First-principles data

With DFT-r2SCAN, we obtain for La2Pt2Sn [P2/m] a density of states within about 0.4 eV of the Fermi energy of 0.563 states/eV per atom.
Calculations on a neutral Ca antisite on the W site (CaW) in CaW2B6 [Immm, No. 71] (27-site supercell) with r2SCAN+rVV10 yield a density of states within about 0.4 eV of the Fermi energy of 0.218 states/eV per atom.
Calculations on Ti6WIr5 [Cmmm, No. 65] with DFT-r2SCAN yield a density of states within about 0.4 eV of the Fermi energy of 0.820 states/eV per atom.
With DFT-r2SCAN, we obtain for Cd substituting for Au in BaMg2Au [R3m] (1 in 8) a density of states within about 0.4 eV of the Fermi energy of 0.700 states/eV per atom.
Calculations on Nb4Co3Ni3Al2 [Pm, No. 6] with DFT-r2SCAN yield a density of states within about 0.4 eV of the Fermi energy of 1.115 states/eV per atom, a Hill shear modulus of 98.92 GPa, a Hill Young's modulus EH of 257.0 GPa, a Poisson's ratio (Voigt–Reuss–Hill average) of 0.299, a longitudinal wave velocity of the polycrystalline aggregate of 6.490 km s⁻¹ and a transverse sound velocity vt of the polycrystalline aggregate of 3.475 km s⁻¹.
Calculations on In substituting for Si in Y4SiPTe2 [P2/m] (1 in 4) with r2SCAN+SOC yield a density of states within about 0.4 eV of the Fermi energy of 0.286 states/eV per atom.
With DFT-PBEsol, we obtain for Pb replacing Si (PbSi) in CsCl-type RuSi (1 out of 16) a density of states within about 0.4 eV of the Fermi energy of 0.194 states/eV per atom.
Calculations on a neutral Ti monovacancy (VTi) (next to 4 Sb and 8 Ti) in Ti5In2Sb [I4/mmm, No. 139] (32-site supercell) with DFT-HSE06 yield a density of states within about 0.4 eV of the Fermi energy of 0.662 states/eV per atom.
With DFT-r2SCAN, we obtain for Ag substituting for In in Y2ZrInC [P4/mmm] (1 in 6) a density of states within about 0.4 eV of the Fermi energy of 0.481 states/eV per atom.
With DFT-PBEsol, we obtain for a neutral Ag monovacancy (VAg) in Y5Pd2Ag [Fmmm, No. 69] (32-site supercell) a density of states within about 0.4 eV of the Fermi energy of 1.105 states/eV per atom.
With HSE03, we obtain for Ni substituting for Pt (site 3 of 3) in Sr2CaPt4Ga3 [C222] (1 in 12) a density of states within about 0.4 eV of the Fermi energy of 0.406 states/eV per atom.
Calculations on Zr4Ti3Mn5V4 [I4mm, No. 107] with DFT-PBEsol yield a density of states within about 0.4 eV of the Fermi energy of 1.271 states/eV per atom, an electron spin polarization in an energy window around EF of -0.09 %, a maximum local spin moment of 0.717 μ_B and a ZrTi2V–ZrMn2V mixing energy (P4/mmm endmembers as reference) of 55.43 meV per atom.
Calculations on quadruple perovskite YFe4Cu3O12 [Im-3, No. 204] with DFT-r2SCAN (remark: doubtful) yield a density of states within about 0.4 eV of the Fermi energy of 0.223 states/eV per atom, an electron spin polarization in an energy window around EF of 33.10 % and a maximum local spin moment of 3.463 μ_B.
Calculations on TaMo4CN4 [P3m1, No. 156] with DFT-PBEsol yield a density of states within about 0.4 eV of the Fermi energy of 0.393 states/eV per atom, a Hill shear modulus of 215.6 GPa, a Hill Young's modulus EH of 542.4 GPa, an elastic stiffness c11 of 670.3 GPa, an elastic stiffness c12 of 181.7 GPa and an elastic stiffness c13 of 217.5 GPa.
Calculations on a neutral W monovacancy (VW) (site 1 of 3) in TaW5Mo2 [Pbam, No. 55] (32-site supercell) with HISS yield a density of states within about 0.4 eV of the Fermi energy of 0.391 states/eV per atom.
With r2SCAN-L, we obtain for Cu replacing Au (CuAu) (site 1 of 2) in AuAg2 [P-62m, No. 189] (1 out of 9) a density of states within about 0.4 eV of the Fermi energy of 0.268 states/eV per atom.
With DFT-HSE06, we obtain for Al replacing Ga (AlGa) (site 4 of 4) in Sc2TiGa9 [P4/mmm, No. 123] (1 out of 18) a density of states within about 0.4 eV of the Fermi energy of 0.328 states/eV per atom.
With HSE12s, we obtain for Ba2Au4GaGe3 [P-4m2, No. 115] a density of states within about 0.4 eV of the Fermi energy of 0.406 states/eV per atom.
Calculations on Cu2GeTe3 [Fdd2, No. 43] with DFT-HSE06 yield a density of states within about 0.4 eV of the Fermi energy of 0.071 states/eV per atom.
Calculations on Y8Te [P-62m, No. 189] with r2SCAN+rVV10 yield a density of states within about 0.4 eV of the Fermi energy of 1.123 states/eV per atom.
Calculations on a neutral Y vacancy (site 2 of 2) in MgY3Pd2CuAl2 [Amm2] (36-atom cell) with WC yield a density of states within about 0.4 eV of the Fermi energy of 0.633 states/eV per atom.
Calculations on W3Si5C8 [Pm, No. 6] with optPBE-vdW yield a density of states within about 0.4 eV of the Fermi energy of 0.364 states/eV per atom.
Calculations on Te3As4 [C2/m] with MS0 yield a density of states within about 0.4 eV of the Fermi energy of 0.174 states/eV per atom.
Calculations on a neutral Au-on-Sb antisite in AuSnSb2 [I-42d] (32-atom cell) with DFT-HSE06 yield a density of states within about 0.4 eV of the Fermi energy of 0.389 states/eV per atom.